Simulation summary

Pb6 Se1 Te5 (C2/m), biaxially strained by +2.4% in the (100) plane, cell otherwise fixed
functional: GLLB-SC
remark: doubtful
hole effective mass (harmonic mean over directions): 0.184 m0

Ge1 N4 Si2 (P2₁/m), -2.4% isotropic strain within the (100) plane
functional: GGA-PBEsol
remark: doubtful
hole effective mass (harmonic mean over directions): 1.411 m0